amorphous indium gallium tin oxide with In:Ga:Sn = 4:1:1
functional: r2SCAN
remark: a learned potential made the glass; not checked against measurements
share of linked metal-oxygen polyhedra that share a corner: 70 %
share of linked metal-oxygen polyhedra that share an edge: 29 %
share of linked metal-oxygen polyhedra that share a face: 1 %

amorphous In-W oxide (In:W = 5:1)
functional: r2SCAN
remark: a learned potential made the glass; not checked against measurements
share of linked metal-oxygen polyhedra that share a corner: 69 %
share of linked metal-oxygen polyhedra that share an edge: 30 %
share of linked metal-oxygen polyhedra that share a face: 1 %

amorphous ternary In-Sc-O oxide, In:Sc = 5:1 by atom count
functional: r2SCAN
remark: a learned potential made the glass; not checked against measurements
share of linked metal-oxygen polyhedra that share a corner: 65 %
share of linked metal-oxygen polyhedra that share an edge: 34 %
share of linked metal-oxygen polyhedra that share a face: 1 %